DFT results

At the r²SCAN level, Cs2SeOF4 (space group Cmcm) shows a r2SCAN E_g w/o SOC of 5.66 eV.
At the r2SCAN+rVV10 level, SrP15 (space group P-1) shows a P 3p PDOS per atom integrated over occupied states of 3.4 and an occupied P 3p band center relative to the Fermi level of -5.27 eV.
According to r2SCAN+rVV10, ZnRb4Sb2 (space group R-3m) has an unsigned quadrupole coupling constant (QCC) of Sb of 140 MHz and a highest nuclear quadrupole resonance frequency of antimony of 42.1 MHz.
At the r²SCAN level, V (space group Pmma) shows an interband part of Im ε(ω) at a photon energy of 3 eV of 23 and an interband part of Im ε(ω) at a photon energy of 5 eV of 10.